{"formula": "tetragonal K2InBr4Cl", "sg": "I4mm", "xc": "DFT-r2SCAN", "density [g/cm³]": 3.171, "mean distance to the nearest neighbour [Å]": 2.800, "lattice constant a [Å]": 7.872, "lattice constant c [Å]": 9.264, "mean distance from the K site to its 10 nearest neighbours [Å]": 3.693}
{"formula": "monoclinic C2H6Zn", "sg": "P2_1/c", "xc": "HSE06+D3", "density [g/cm³]": 1.762, "mean distance to the nearest neighbour [Å]": 1.187, "lattice constant b [Å]": 7.167, "β of the conventional cell [°]": 121.1, "mean distance from the Zn site to its 2 nearest neighbours [Å]": 1.938}
{"formula": "BaSiTe3", "sg": "C2/m", "xc": "DFT-HSE06", "density [g/cm³]": 4.974, "mean distance to the nearest neighbour [Å]": 2.699, "lattice constant a [Å]": 12.55, "lattice constant b [Å]": 10.20, "lattice constant c [Å]": 5.738, "β of the conventional cell [°]": 94.58}
{"formula": "tetragonal nickelous oxide", "sg": "I4/mmm", "xc": "DFT-r2SCAN", "remark": "not the ground state", "density [g/cm³]": 6.748, "mean distance to the nearest neighbour [Å]": 2.094, "lattice constant a [Å]": 2.961, "lattice constant c [Å]": 4.192, "mean distance from the Ni site to its 4 nearest neighbours [Å]": 2.094, "experiment": "NiO (NaCl type, Fm-3m): density = 6.8 g/cm³ (pycnometry)"}